First-principles data

[HSE06] Ti₅Se₄ (space group I4/m, tetragonal), In_Ti (12-fold site), 1 in every 15 substituted: D(E) averaged from about 0.4 eV below to about 0.4 eV above E_F = 0.477 states/eV per atom
[PBEsol] Cr₃Sn (space group Pm3̄n, cubic): cell volume per atom = 13.3 A^3/atom